Calculated properties

| Compound | Space group | System | Functional | Result |
|---|---|---|---|---|
| TlAu$_3$Se$_2$ | P$\bar{3}$m1 | - | HSE06 | calculated band gap E$_g$ 1.23 eV |
| tetragonal palladium oxide | - | - | r2SCAN | bulk modulus B$_0$ 180 GPa |
| Cs$_2$Au$_2$Se$_3$ | C2/c | - | r²SCAN+rVV10 | crystal density 6.44 g/cm³; energy above the convex hull of competing phases 10 meV per atom; crystal binding energy relative to isolated atoms 3.24 eV atom⁻¹ |
| LiCu$_3$S$_2$ | C2/m | spin-unpolarized | r²SCAN+rVV10 | volume per atom 15.4 Å3/atom |
| YBiSe3 | Cmc21 | - | LDA | volume per atom 27.1 Å3/atom |
| Cr$_2$RuO$_6$ | P4$_2$/mnm | - | r²SCAN+U | volume per atom 10.0 Å3/atom |
| Li3CoBr2Cl3 | C2/m | - | r²SCAN+rVV10 | volume per atom 19.4 Å3/atom |
| EuRhSb | Pnma | - | r2SCAN | enthalpy of formation -0.93 eV atom⁻¹ |
| LuScOs$_2$ | Fm$\bar{3}$m | - | r2SCAN | crystal density 14.34 g/cm³; crystal binding energy relative to isolated atoms 6.41 eV atom⁻¹; N(E$_F$) 1.059 per eV per atom |
| AgPa(BO$_3$)$_2$ | R$\bar{3}$ | - | r²SCANh | calculated band gap E$_g$ 3.61 eV |
| Cs$_3$V$_2$O$_3$(O$_2$)F$_5$ | P$\bar{1}$ | start: HSE06 | G0W0 from HSE06 | lowest direct QP gap from one-shot GW starting from HSE06 5.92 eV; minimum direct gap minus fundamental gap (G0W0 on HSE06) 0.00 eV |
| Sc$_2$B$_3$C$_7$ | Pm | - | PBE | volume per atom 9.3 Å3/atom |